First-principles data

Within ωB97M-V with measured sublimation enthalpies, the reaction MoO2I2(g) + 3/2 Si2H6(g) → Mo(s) + SiI2(g) + 2 SiO(g) + 9/2 H2(g) (remark: this method missed its lab check) is found to have a 298 K reaction enthalpy of 1.18 eV. Within ωB97M(2) with measured sublimation enthalpies, the reaction RuCl2(CO)3(g) + 3 N2O(g) → Ru(s) + 3 CO2(g) + Cl2(g) + 3 N2(g) (remark: the same calculation in ωB97M-V missed its lab check) is found to have a 298 K reaction enthalpy of -8.08 eV.